Compound	Symmetry	System	Method	D(E) averaged from about 0.2 eV below to about 0.2 eV above EF [states/eV per atom]
Ti3Se2	I4/mmm	on the lattice of Hf3Se2	LAK	0.511